Within LDA, CsCrTe2 (space group R3m) (at 0.5 GPa) is found to have a maximum local spin moment of 2.787 μB, a magnetocrystalline anisotropy energy (positive for an easy axis) of 0.066 meV per atom, a MAE density (easy axis if positive) of 0.361 MJ/m³ and an atomic orbital magnetic moment (most magnetic element) of 0.050 μB.

Within WC, SiSn (space group Fm$\bar{3}$m) (remark: doubtful: it includes the strain energy of another functional's geometry) is found to have an energy difference ΔE with respect to the P3m1 phase of 130.7 meV per atom.

MgYCu$_{2}$ (space group Fm$\bar{3}$m) was studied in HSE06 (remark: doubtful: it includes the strain energy of another functional's geometry), where its ΔE$_{f}$ equals -0.2 eV atom⁻¹.

C$_{4}$H$_{6}$Se$_{2}$ (space group P2$_{1}$/c) was studied in DD-RSH-CAM, where its theoretical direct gap E$_{g}$,dir equals 3.455 eV.

LaYO3 (space group Imma) was studied in PBEsol, where its G$_{H}$ equals 58.34 GPa, its polycrystalline Young's modulus (Hill) equals 153.2 GPa, its ν (Hill average) equals 0.313, its longitudinal sound velocity v$_{l}$ (polycrystalline) equals 5.950 km/s and its shear sound speed (polycrystalline) equals 3.104 km/s.

C12H4F4Cl2O2 (space group P-1) was studied in PET-MAD-S 1.6+D3(BJ) (machine-learned potential) (remark: without LO-TO splitting), where its highest optical phonon frequency at Γ equals 3208 cm-1.

Within MACE-MPA-0 (machine-learned potential), Cr$_{2}$Ir (space group Cmcm) is found to have a volume per atom of 13 Å³/atom.

TaRhNi2 (space group P4/mmm) was studied in PET-OMat-S (machine-learned potential), where its ΔE$_{f}$ equals -0.4 eV atom⁻¹.

Within r2SCAN, CsInZnF$_{6}$ (space group P312) is found to have a volume per atom of 19 Å³/atom.

C$_{10}$H$_{8}$P$_{3}$O$_{6}$V (space group C2) was studied in rVV10, where its volume per atom equals 12 Å³/atom.

Co$_{6}$NbSi$_{4}$ (space group P$\bar{6}$m2) was studied in PBEsol, where its mass density equals 7.427 g/cc, its average nearest-neighbor distance ⟨d$_{NN}$⟩ equals 2.263 angstrom, its a equals 6.418 angstrom, its unit-cell parameter c equals 3.502 angstrom and its average distance from the Nb site to its 12 nearest neighbors equals 2.813 angstrom.

Ba$_{4}$SbBr$_{5}$ (space group C2/m) was studied in GLLB-SC, where its electron effective mass equals 0.76 m0.

GeBr$_{4}$ (space group I$\bar{4}$2m) (6 GPa) was studied in HSE06+D3, where its theoretical direct gap E$_{g}$,dir equals 3.754 eV.

SnC$_{2}$O$_{4}$ (space group C2/c) ((001) in-plane biaxial strain of -1.5%) was studied in RS-DDH, where its theoretical E$_{gap}$ equals 4.6 eV.

CdHg3Zn4Se8 (space group P3m1) (+1.6% biaxial strain in the (10-10) plane, other dimensions held) was studied in r2SCAN, where its E$_{strain}$ equals 5.219 meV per atom and its average in-plane stress (tensile positive) equals 1.948 GPa.

Within GFN1-xTB (tight binding), Sn$_{5}$Ge$_{10}$C (space group P3m1) is found to have a volume per atom of 25 Å³/atom.

Within vdW-DF-cx, SrAsH (space group R3m) is found to have a volume per atom of 22 Å³/atom.

Within r2SCAN, WTi3O8 (space group Immm) (-1.2% biaxial strain in the (001) plane) is found to have a volume per atom of 11 Å³/atom.

Within r2SCAN+D3(BJ), C3Se8 (space group P-1) (at 1.5 GPa) is found to have a volume per atom of 22 Å³/atom.

Within r2SCAN, TiNiPtCu (space group Pmmm) (6 GPa) is found to have a N(E) within ~0.2 eV of E$_{F}$ of 0.973 states/eV per atom and a mean Fermi velocity ⟨v$_{F}$⟩ of 2.270 10⁵ m/s.

CuPt-ordered InGaAs2 (space group R3m) was studied in HSE06, where its photon energy at which the absorption coefficient reaches 10 μm⁻¹ equals 2.115 eV, its spectral reflectance at 589 nm equals 35.98 %, its n at 589 nm equals 3.942, its extinction coefficient k at 589 nm equals 0.456, its n at 193 nm equals 1.611 and its extinction coefficient k at 193 nm equals 2.833.

Cs$_{3}$SO$_{4}$H (space group P$\bar{4}$3m) (under uniaxial strain of +2% in the [111] direction, other dimensions fixed) was studied in PBEsol, where its theoretical direct gap E$_{g}$,dir equals 2.821 eV.

Sc4Ag2TlAl (space group R-3m) was studied in PET-OMat-S (machine-learned potential), where its G$_{H}$ equals 31.49 GPa, its polycrystalline Young's modulus (Hill) equals 82.76 GPa, its elastic stiffness coefficient c$_{11}$ equals 132.1 GPa, its elastic stiffness coefficient c$_{12}$ equals 51.42 GPa, its elastic stiffness coefficient c$_{13}$ equals 41.34 GPa and its elastic stiffness coefficient c$_{33}$ equals 135.6 GPa.

Ta6Pd7 (space group R-3m) was studied in N12, where its N(E) within ~0.4 eV of E$_{F}$ equals 0.982 states/eV per atom.